Calculated properties

organosilicate glass (SiCOH) with 25% of the bridging O atoms replaced by CH2 (Si32C16O48H32 supercell), reaction Si-O + H2O → Si-OH + H-O of one molecule with one Si-O bond, before the molecule arrives, at one 1.63 Å bond selected for its low-energy transition state, attacked Si coordinated to 4 O, leaving O to 2 Si at 134° to that bond
functional: r2SCAN+rVV10
remark: the glass is a bond-switching model
atoms-in-molecules (AIM) charge on the Si undergoing attack: 3.27 e
net Bader charge on the departing O: -1.63 e

near-interfacial N-DB (backed by 2 Si, H added) in the Si3N4/Si(001) stack, located in Si, interface 1 at a distance of 0.7 Å
functional: HISS
remark: one site in one model; a lower structure may be missing; the same calculation in HSE06 missed its lab check
binding energy referenced to a single H atom in vacuum (Fermi level midway between the Si VBM and CBM, positive for exothermic binding): 3.84 eV
energy gained on binding a free hydrogen atom when the Fermi level lies at the conduction band minimum of silicon: 3.14 eV

(111)-oriented platinum with a clean surface, etch step CH3F(g) → CH3 (on 1 Pt) + F (on 1 Pt) (CH3F breaking its C-F bond), periodic surface cell, 1.07 nm² in area
functional: r2SCAN+rVV10
remark: its electronic state is in doubt
net Bader charge on the reacting Pt atom at the saddle point: 0.21 e
net Bader charge on the reacting C atom at the saddle point: 0.08 e
net Bader charge on the reacting F atom at the saddle point: -0.56 e

hydroxylated monoclinic HfO2 (-111) facet with 2.3 terminal OH and 2.3 μ-OH groups per nm², surface Hf atom (bonded to 7 O; 1.8 Å below the adsorbate-free surface's top heavy atom) beside reacted BuPO3H2 (split into C4H10O3P (on Hf) and H (on O)), 0.76 nm⁻² coverage
functional: r2SCAN on r2SCAN+rVV10 geometries
remark: other products may be lower
Bader charge on Hf in the ground state: 2.66 e
Bader charge of Hf with the core hole (hole charge included): 2.81 e

BCl3* → BCl2* + Cl* on Mo(110)
functional: optB88-vdW//rev-vdW-DF2
remark: not checked against measurements
reaction energy at infinite separation of the adsorbed species: -0.96 eV

step BF* + H* → HF* + B* on the (111) facet of Rh
functional: harmonic transition-state theory on rev-vdW-DF2
remark: this method missed its lab check on barriers
log10 of the forward rate coefficient in s⁻¹ per surface site at 200 °C, for unit coverages of the reactants: -12.6
log10 of the forward rate coefficient in s⁻¹ per surface site at 300 °C, for unit coverages of the reactants: -8.0
log10 of the forward rate coefficient in s⁻¹ per surface site at 400 °C, for unit coverages of the reactants: -4.8
log10(k_rev/s⁻¹) at 300 °C, per site at unit coverages: 10.1

AlN(10-10) slab with a single H adsorbed on every top-layer N and a single NH2 on every top-layer Al, band of the N-H stretch of weakly hydrogen-bonded NH bonded to three Al (one mode per cell) at the reacting site after the step N-H* + HfCl4 → N-HfCl3* + HCl, computational cell 0.9 nm² in area
functional: r2SCAN+rVV10
remark: noisy force constants; the product may have lower forms
Cartesian spring constant between the bonded atoms along the internuclear axis: 37.0 eV/Å²

1T-HfS2 [P-3m1], Sc on Hf's site
functional: r2SCAN+rVV10
scandium Bader net charge at a total defect charge of -1: 1.85 e

the gas-phase dissociative electron attachment e⁻ + SiClI → SiCl⁻ + I
functional: B2GP-PLYP-D3(BJ)//ωB97X-D3(BJ)
remark: not checked against measurements
Eth (thermochemical, 0 K): 1.76 eV

Si-Si bond-breaking attack of OH⁻(aq) on the SiF3-Si(SiH3)3 cluster model of silicon, extra explicit waters: 3, etchant: 1 M, mechanism: associative
functional: PBE0-D3(BJ)/SMD//B3LYP-D4
remark: this method missed its lab check; no saddle was found, so a constrained structure stands in for it; in ωB97M-V/SMD it lies below a neighboring minimum, so is no barrier from that side
Gibbs free energy difference ΔG at 25 °C of transition state 1 (Si-O formation accompanied by H transfer) with respect to the sum of the isolated reactants: 38.8 kJ/mol

dissociative electron attachment to gas-phase SiH3O yielding SiH3⁻ + O, parent molecule: siloxy radical
functional: r2SCAN-D4//ωB97X-D3(BJ)
remark: not checked against measurements
Eth (thermochemical, 0 K): 3.34 eV

Si, C_Si–Co_i, charge 0, spin 1/2, about C2v symmetry, nucleus: Co with 9 Si at 2.34 to 2.66 Å, part of the defect and with the most spin
functional: r2SCAN on HSE06 geometries
remark: transition-metal guests' couplings missed their lab check; the orbital term is left out, and may be large; in a test radical the isotropic part was over 25% off the all-electron value
isotropic HFC a_iso for cobalt-59: -175 MHz
⁵⁹Co dipolar hyperfine term A_dip (A∥ = A_iso + 2A_dip): -114 MHz

layered hexagonal (held flat) ZnO with Mg on 16.7% of the cation sites, clamped to the wurtzite phase's (0001) plane at 0% biaxial strain, one quasi-random Zn40Mg8O48 cell
functional: r2SCAN+rVV10
mean net Bader charge of Zn: 1.30 e
mean net Bader charge of Mg: 1.74 e
mean net Bader charge of O: -1.37 e

amorphous SiO2 with 4.1 OH per nm², reaction O-H* + MoOF4 → O-MoOF3* + HF at a full inhibitor layer of acetic acid (bound by AcOH + OH* → C2H3O2* + H2O; 3.4 per nm²), 1.45 nm² cell, gas at 10 Pa
functional: transition-state theory on optB88-vdW//r2SCAN+rVV10
remark: not checked against measurements; one patch of a glass that a learned potential made; the slab has a lower form; with estimated vibrations
log10(k/s⁻¹) from the adsorbed state at 400 °C: -0.7

a-InGaZnO4 with an OH site density of 6.9 sites/nm², HfCl4 adsorbed, 1.16 nm² of surface per supercell
functional: r2SCAN+rVV10
remark: includes a rearrangement of the surface; one patch of a glass that a learned potential made; the adsorbed molecule has a nearly broken bond; the slab has a lower form
change in the surface-normal dipole moment per cell on adsorption, positive if its positive end is on the vacuum side: -0.52 e Å
zero-point energy correction to the adsorption energy: 0.06 eV
harmonic ΔS of adsorption at 250 °C and 1 bar: -207 J/(mol K)

wz-GaN:Sr,Ti with 4.17% Sr and 4.17% Ti as percentages of all cation sites, fully relaxed Ga44Sr2Ti2N48 supercell, one special quasi-random structure
functional: DFT-PBEsol
remark: the same calculation in r2SCAN+rVV10 missed its lab check
high-frequency dielectric constant perpendicular to the c axis: 6.13
optical dielectric constant along the c-axis: 6.35

As + Cd system (two neutral atoms in free space), lowest unrestricted SCF solution located
functional: scalar-relativistic r2SCAN
remark: spin-contaminated, so the true ground state's may differ
net unpaired electron count at an internuclear distance of 0.35 Å: 1

one added water molecule (whole or as two hydroxyls) in amorphous Ga2O3, at a site beside a void where it rests at charge 0 as two hydroxyls, with O bonded to Ga at 1.93 Å, Ga at 2.07 Å, Ga at 2.23 Å, and O bonded to Ga at 1.98 Å, Ga at 2.05 Å
functional: hybrid DFT (HSE06)
remark: a learned potential made the glass; not checked against measurements, and a related check on crystals missed; one site in one model
energy difference ΔE (two hydroxyls minus intact molecule): -0.25 eV

gaseous LaHEt, name: ethylhydridolanthanum
functional: ωB97M-V//ωB97X-D3(BJ)
remark: not checked against measurements
adiabatic EA (anion rearranges during geometry optimization): 0.66 eV

regular hafnium-oxygen bond near the interface of amorphous HfO2 on amorphous InGa3Zn2O8, 3.0 Å into the amorphous HfO2 from interface 1, total charge 0, reaction: among the atoms of Hf-O + HF, a step that breaks O-Hf, O-H, O-Hf, O-Hf, Hf-O, Hf-O and Hf-F and forms Zn-O, O-Hf, O-Hf, O-Hf, O-Hf, O-Hf, O-H, Hf-F, Hf-O, Hf-F and Hf-O
functional: RPBE
remark: one path at one site in one model; a more direct path may be much lower; may include a change elsewhere in the stack; more than one step, with one saddle converged; not checked against measurements
ETS relative to neutral site + HF(g): 1.42 eV

free-standing ZrO2 slab (parent phase: polar orthorhombic Pca21, orientation: (010), cation layers: 6), polar along c, each face carrying 1 NH3 per 27 Å² surface cell
functional: HSE06 on r2SCAN+rVV10 geometries
remark: not checked against measurements; sensitive to the arrangement of H; the k-mesh can miss a band edge
bulk-referenced electron affinity (average of the two surfaces): 0.88 eV

gas-phase reaction SnMe3(NHiPr) → SnHMe3 + HN=CMe2
functional: PBE0-D3(BJ)
remark: not checked against measurements
heat of reaction at 298 K (ΔH, negative if exothermic): 81.9 kJ/mol
ΔS of reaction at T = 298 K and p = 1 bar: 165 J/(mol K)

Zn_1 on clean TiN(100)
functional: r2SCAN+rVV10
remark: the program warned about an electronic state
shortest interatomic distance to N at the top of the lowest hopping barrier: 2.93 Å
saddle-point height over the outermost atom of the clean surface, lowest-energy hopping path: 2.50 Å
Bader charge at the saddle point for the most favorable hop: -0.06 e
adatom local spin magnetic moment, magnitude, by Hirshfeld analysis at the saddle of the minimum-barrier hop: 0.00 Bohr magnetons

WO2Cl2* + SiCl3* -> WO2Cl* + SiCl4* on Si-terminated tetragonal WSi2 (112)
functional: optB88-vdW//rev-vdW-DF2
remark: this method puts whole depositions too far uphill
reaction energy at infinite separation of the adsorbed species: 0.75 eV